DFT results

## hexagonal TaMoS$_4$ (P$\bar{6}$m2), W$_{Mo}$, +1% biaxial strain in the (0001) plane, 1/4 doping
PBE+D3(BJ) results
unit-cell edge length a: 3.260 Å
c-axis length: 11.99 Å
average nearest-neighbor distance at the 6-coordinate dopant site: 2.422 Å
volume change per atom: 0.076 %